According to PBEsol, Sr2GaTaO6 (strontium gallium tantalate) (space group I4/m, #87) has an E_form of -2.86 eV/atom.

According to PBE+D3(BJ), a sheet of ordered GaSe0.5S0.5 (space group R3m, #160) (1L nanosheet) has an average nearest-neighbor distance of 2.420 Å, a separation of the outermost nuclei along the surface normal of 4.750 Å and a unit-cell parameter a of 3.692 Å.

According to MACE-MPA-0+D3(BJ) (machine-learned potential), Al2Ga2SbAs3 (space group Cmm2, #35) has a cell volume per atom of 24.1 A^3/atom.

According to PBE, the rhombohedral nickel subsulphide (0001) surface (7.0 Å thick) has a WF of 5.26 eV.

At the PBE level, TiTaSi4 (space group Amm2, #38) (remark: doubtful: it includes the strain energy of another functional's geometry) shows an E_form of -0.41 eV/atom.

According to LDA, a sheet of SnPtS2Se2 (space group P2/m) (1 layer) has a hole conductivity effective mass (directional harmonic mean) of 0.496 m_e.

According to revPBE, Sr4Hf2ZrNbO12 (space group I4/mmm) has a calculated bandgap of 0.00 eV.

At the PBE+D3(BJ) level, HfSnSe4 (space group C2/m) shows an E_form of -0.80 eV/atom.

According to r2SCAN, indium on the cadmium site in spinel cadmium chromite (1 in every 4 substituted) has an energy of substitution of 0.63 eV.

According to LDA, ordered Al0.25Ga0.75As (space group P-4m2, #115) has a unit-cell parameter a of 3.976 Å, a unit-cell parameter c of 11.23 Å, a crystallographic density Dx of 5.012 g/cm³, an average nearest-neighbor distance of 2.433 Å and a mean interatomic distance between aluminum and its 4 nearest neighbouring atoms of 2.438 Å.

According to PBE, the AgCuIn4 (100) surface (space group I422, #97) (10.3 Å thick) has a DOS within ~0.2 eV of EF of 0.497 states/eV per atom.

According to HSE06@PBE, a sheet of WSSe (space group R3m, #160) (3 ML) (remark: doubtful) has a conduction band minimum below the vacuum level of 2.96 eV.